First-principles data

formula	system	theory	remark	solution energy (taking up wurtzite BeO and giving off monoclinic HfO2) [eV per Be]	vacuum-level offset of the doped film minus that of the undoped film (dopant-side face relative to the opposite face) [eV]
a free-standing (-111) film of 6 cation layers cut from monoclinic (P21/c) HfO2	bare, doped with 1 Be for Hf and 1 O vacancy per 44 Å² cell, dopants in the second cation layer	r2SCAN on r2SCAN+rVV10 geometries	not checked against measurements	2.680	-0.02